DFT results

r²SCAN predicts that Cd2Ru(CN)6 [P-31m] has a u_rms,∥c(Cd, 298 K) of 0.114 angstrom, a root mean square atomic displacement (Cd, ⊥ c, 298 K) of 0.103 angstrom, a u_rms,∥c(Ru, 298 K) of 0.078 angstrom, a root mean square atomic displacement (Ru, ⊥ c, 298 K) of 0.092 angstrom, a u_rms,∥c(C, 298 K) of 0.101 angstrom and a root mean square atomic displacement (C, ⊥ c, 298 K) of 0.109 angstrom.
r2SCAN+U gives Ca2AlCrO5 [Ima2] a root-mean-square displacement of chromium atoms along a at 298 K of 0.066 angstrom, a b-axis RMS displacement of Cr at 298 K of 0.051 angstrom, a u_rms,∥c(Cr, 298 K) of 0.052 angstrom, a root-mean-square displacement of oxygen atoms along a at 298 K of 0.078 angstrom, a b-axis RMS displacement of O at 298 K of 0.075 angstrom and a u_rms,∥c(O, 298 K) of 0.087 angstrom.
r2SCAN+rVV10 predicts that Ba4TeSeI2 [P2/m] has a root-mean-square displacement of barium atoms along a at 298 K of 0.123 angstrom, a b-axis RMS displacement of Ba at 298 K of 0.120 angstrom, a u_rms,∥c(Ba, 298 K) of 0.124 angstrom, a root-mean-square displacement of tellurium atoms along a at 298 K of 0.112 angstrom, a b-axis RMS displacement of Te at 298 K of 0.110 angstrom and a u_rms,∥c(Te, 298 K) of 0.126 angstrom.
r2SCAN+U predicts that MoO(PO4) [Cc] has a root-mean-square displacement of molybdenum atoms along a at 298 K of 0.063 angstrom, a b-axis RMS displacement of Mo at 298 K of 0.073 angstrom, a u_rms,∥c(Mo, 298 K) of 0.062 angstrom, a root-mean-square displacement of phosphorus atoms along a at 298 K of 0.064 angstrom, a b-axis RMS displacement of P at 298 K of 0.069 angstrom and a u_rms,∥c(P, 298 K) of 0.065 angstrom.
r²SCAN gives 6H-perovskite Ba3ZrIr2O9 a u_rms,∥c(O, 298 K) of 0.082 angstrom and a root mean square atomic displacement (O, ⊥ c, 298 K) of 0.084 angstrom.
r²SCAN gives NdHo3S6 [P21/m] a root-mean-square displacement of neodymium atoms along a at 298 K of 0.082 angstrom, a b-axis RMS displacement of Nd at 298 K of 0.076 angstrom, a u_rms,∥c(Nd, 298 K) of 0.084 angstrom, a root-mean-square displacement of holmium atoms along a at 298 K of 0.088 angstrom, a b-axis RMS displacement of Ho at 298 K of 0.082 angstrom and a u_rms,∥c(Ho, 298 K) of 0.084 angstrom.
r2SCAN+rVV10 predicts that Ba5TeS4 [C2/m] has a root-mean-square displacement of sulfur atoms along a at 298 K of 0.107 angstrom, a b-axis RMS displacement of S at 298 K of 0.106 angstrom and a u_rms,∥c(S, 298 K) of 0.108 angstrom.
r²SCAN gives Ba2SrBiO6 [P21/c] a root-mean-square displacement of barium atoms along a at 298 K of 0.105 angstrom, a b-axis RMS displacement of Ba at 298 K of 0.106 angstrom, a u_rms,∥c(Ba, 298 K) of 0.104 angstrom, a root-mean-square displacement of strontium atoms along a at 298 K of 0.086 angstrom, a b-axis RMS displacement of Sr at 298 K of 0.084 angstrom and a u_rms,∥c(Sr, 298 K) of 0.087 angstrom.
r²SCAN gives wurtz-stannite Ag2CdSiS4 a root-mean-square displacement of silver atoms along a at 298 K of 0.206 angstrom, a b-axis RMS displacement of Ag at 298 K of 0.170 angstrom, a u_rms,∥c(Ag, 298 K) of 0.162 angstrom, a root-mean-square displacement of cadmium atoms along a at 298 K of 0.139 angstrom, a b-axis RMS displacement of Cd at 298 K of 0.148 angstrom and a u_rms,∥c(Cd, 298 K) of 0.144 angstrom.
r2SCAN+rVV10 predicts that MgHgCd2Se4 [I-42m] has a u_rms,∥c(Se, 298 K) of 0.129 angstrom and a root mean square atomic displacement (Se, ⊥ c, 298 K) of 0.130 angstrom.
r²SCAN predicts that Cu3AuS2 [P1] has a root-mean-square displacement of copper atoms along a at 298 K of 0.153 angstrom, a b-axis RMS displacement of Cu at 298 K of 0.184 angstrom, a u_rms,∥c(Cu, 298 K) of 0.138 angstrom, a root-mean-square displacement of gold atoms along a at 298 K of 0.131 angstrom, a b-axis RMS displacement of Au at 298 K of 0.138 angstrom and a u_rms,∥c(Au, 298 K) of 0.119 angstrom.
r²SCAN predicts that KLiSO4 [P31c] has a u_rms,∥c(K, 298 K) of 0.131 angstrom, a root mean square atomic displacement (K, ⊥ c, 298 K) of 0.144 angstrom, a u_rms,∥c(Li, 298 K) of 0.124 angstrom, a root mean square atomic displacement (Li, ⊥ c, 298 K) of 0.132 angstrom, a u_rms,∥c(S, 298 K) of 0.100 angstrom and a root mean square atomic displacement (S, ⊥ c, 298 K) of 0.106 angstrom.
r²SCAN predicts that Ag2HfF6 [P-62m] has a u_rms,∥c(Ag, 298 K) of 0.164 angstrom, a root mean square atomic displacement (Ag, ⊥ c, 298 K) of 0.104 angstrom, a u_rms,∥c(Hf, 298 K) of 0.075 angstrom, a root mean square atomic displacement (Hf, ⊥ c, 298 K) of 0.085 angstrom, a u_rms,∥c(F, 298 K) of 0.114 angstrom and a root mean square atomic displacement (F, ⊥ c, 298 K) of 0.117 angstrom.
r²SCAN predicts that CaTiTeO6 [P-31c] has a u_rms,∥c(Ca, 298 K) of 0.077 angstrom, a root mean square atomic displacement (Ca, ⊥ c, 298 K) of 0.091 angstrom, a u_rms,∥c(Ti, 298 K) of 0.100 angstrom, a root mean square atomic displacement (Ti, ⊥ c, 298 K) of 0.067 angstrom, a u_rms,∥c(Te, 298 K) of 0.073 angstrom and a root mean square atomic displacement (Te, ⊥ c, 298 K) of 0.062 angstrom.
r²SCAN predicts that Cu3TaSe2S2 [Cmm2] has a root-mean-square displacement of copper atoms along a at 298 K of 0.118 angstrom, a b-axis RMS displacement of Cu at 298 K of 0.123 angstrom, a u_rms,∥c(Cu, 298 K) of 0.121 angstrom, a root-mean-square displacement of tantalum atoms along a at 298 K of 0.077 angstrom, a b-axis RMS displacement of Ta at 298 K of 0.080 angstrom and a u_rms,∥c(Ta, 298 K) of 0.079 angstrom.
r2SCAN+rVV10 gives SrAl2Te2Se2 [Cccm] a root-mean-square displacement of tellurium atoms along a at 298 K of 0.101 angstrom, a b-axis RMS displacement of Te at 298 K of 0.107 angstrom, a u_rms,∥c(Te, 298 K) of 0.130 angstrom, a root-mean-square displacement of selenium atoms along a at 298 K of 0.110 angstrom, a b-axis RMS displacement of Se at 298 K of 0.134 angstrom and a u_rms,∥c(Se, 298 K) of 0.106 angstrom.
r2SCAN+U+rVV10 predicts that InCrCl6 [C2] has a root-mean-square displacement of chlorine atoms along a at 298 K of 0.135 angstrom, a b-axis RMS displacement of Cl at 298 K of 0.133 angstrom and a u_rms,∥c(Cl, 298 K) of 0.143 angstrom.
r2SCAN+rVV10 predicts that SrBr2 [Pnma] has a root-mean-square displacement of strontium atoms along a at 298 K of 0.132 angstrom, a b-axis RMS displacement of Sr at 298 K of 0.129 angstrom, a u_rms,∥c(Sr, 298 K) of 0.131 angstrom, a root-mean-square displacement of bromine atoms along a at 298 K of 0.136 angstrom, a b-axis RMS displacement of Br at 298 K of 0.144 angstrom and a u_rms,∥c(Br, 298 K) of 0.134 angstrom.
r²SCAN predicts that beta-K2SO4-type Tl2SeO4 has a root-mean-square displacement of thallium atoms along a at 298 K of 0.187 angstrom, a b-axis RMS displacement of Tl at 298 K of 0.211 angstrom, a u_rms,∥c(Tl, 298 K) of 0.213 angstrom, a root-mean-square displacement of selenium atoms along a at 298 K of 0.160 angstrom, a b-axis RMS displacement of Se at 298 K of 0.146 angstrom and a u_rms,∥c(Se, 298 K) of 0.164 angstrom.
r2SCAN+U predicts that Rb2NaMnF6 [I4/mmm] has a u_rms,∥c(F, 298 K) of 0.124 angstrom and a root mean square atomic displacement (F, ⊥ c, 298 K) of 0.127 angstrom.
r2SCAN+U gives MgV(CO3)2 [R-3] a u_rms,∥c(Mg, 298 K) of 0.078 angstrom, a root mean square atomic displacement (Mg, ⊥ c, 298 K) of 0.072 angstrom, a u_rms,∥c(V, 298 K) of 0.071 angstrom, a root mean square atomic displacement (V, ⊥ c, 298 K) of 0.062 angstrom, a u_rms,∥c(C, 298 K) of 0.073 angstrom and a root mean square atomic displacement (C, ⊥ c, 298 K) of 0.065 angstrom.
r²SCAN predicts that LiZnPO4·H2O [Pna21] has a root-mean-square displacement of lithium atoms along a at 298 K of 0.137 angstrom, a b-axis RMS displacement of Li at 298 K of 0.133 angstrom, a u_rms,∥c(Li, 298 K) of 0.130 angstrom, a root-mean-square displacement of zinc atoms along a at 298 K of 0.105 angstrom, a b-axis RMS displacement of Zn at 298 K of 0.113 angstrom and a u_rms,∥c(Zn, 298 K) of 0.117 angstrom.
r²SCAN predicts that Sr2CuGaO3S [P4/nmm] has a u_rms,∥c(O, 298 K) of 0.090 angstrom, a root mean square atomic displacement (O, ⊥ c, 298 K) of 0.086 angstrom, a u_rms,∥c(S, 298 K) of 0.090 angstrom and a root mean square atomic displacement (S, ⊥ c, 298 K) of 0.083 angstrom.
r²SCAN predicts that LaSiO3F [P-62c] has a u_rms,∥c(F, 298 K) of 0.115 angstrom and a root mean square atomic displacement (F, ⊥ c, 298 K) of 0.092 angstrom.
r2SCAN+rVV10 predicts that HgZnTe2 [Pmn21] has a root-mean-square displacement of mercury atoms along a at 298 K of 0.206 angstrom, a b-axis RMS displacement of Hg at 298 K of 0.190 angstrom, a u_rms,∥c(Hg, 298 K) of 0.211 angstrom, a root-mean-square displacement of zinc atoms along a at 298 K of 0.148 angstrom, a b-axis RMS displacement of Zn at 298 K of 0.154 angstrom and a u_rms,∥c(Zn, 298 K) of 0.140 angstrom.
r²SCAN gives ScNbO4 [Pnc2] a root-mean-square displacement of oxygen atoms along a at 298 K of 0.075 angstrom, a b-axis RMS displacement of O at 298 K of 0.078 angstrom and a u_rms,∥c(O, 298 K) of 0.078 angstrom.
r2SCAN+rVV10 predicts that MgAl2Cl8 [C2/c] has a root-mean-square displacement of chlorine atoms along a at 298 K of 0.168 angstrom, a b-axis RMS displacement of Cl at 298 K of 0.183 angstrom and a u_rms,∥c(Cl, 298 K) of 0.149 angstrom.
r²SCAN predicts that epsilon-Cu3Sb has a root-mean-square displacement of copper atoms along a at 298 K of 0.105 angstrom, a b-axis RMS displacement of Cu at 298 K of 0.118 angstrom, a u_rms,∥c(Cu, 298 K) of 0.147 angstrom, a root-mean-square displacement of antimony atoms along a at 298 K of 0.096 angstrom, a b-axis RMS displacement of Sb at 298 K of 0.087 angstrom and a u_rms,∥c(Sb, 298 K) of 0.103 angstrom.
r²SCAN gives Ba3Sc2TeO9 [P63mc] a u_rms,∥c(Ba, 298 K) of 0.099 angstrom, a root mean square atomic displacement (Ba, ⊥ c, 298 K) of 0.086 angstrom, a u_rms,∥c(Sc, 298 K) of 0.062 angstrom, a root mean square atomic displacement (Sc, ⊥ c, 298 K) of 0.066 angstrom, a u_rms,∥c(Te, 298 K) of 0.056 angstrom and a root mean square atomic displacement (Te, ⊥ c, 298 K) of 0.060 angstrom.
r2SCAN+U gives Ti4V2O9 [Cc] a root-mean-square displacement of oxygen atoms along a at 298 K of 0.071 angstrom, a b-axis RMS displacement of O at 298 K of 0.073 angstrom and a u_rms,∥c(O, 298 K) of 0.074 angstrom.
r²SCAN gives Na2Ca3Si3O10 [C2/c] a root-mean-square displacement of silicon atoms along a at 298 K of 0.073 angstrom, a b-axis RMS displacement of Si at 298 K of 0.067 angstrom, a u_rms,∥c(Si, 298 K) of 0.074 angstrom, a root-mean-square displacement of oxygen atoms along a at 298 K of 0.096 angstrom, a b-axis RMS displacement of O at 298 K of 0.085 angstrom and a u_rms,∥c(O, 298 K) of 0.093 angstrom.
r²SCAN gives BaGa2O3S [Imm2] a root-mean-square displacement of oxygen atoms along a at 298 K of 0.115 angstrom, a b-axis RMS displacement of O at 298 K of 0.125 angstrom, a u_rms,∥c(O, 298 K) of 0.096 angstrom, a root-mean-square displacement of sulfur atoms along a at 298 K of 0.104 angstrom, a b-axis RMS displacement of S at 298 K of 0.093 angstrom and a u_rms,∥c(S, 298 K) of 0.092 angstrom.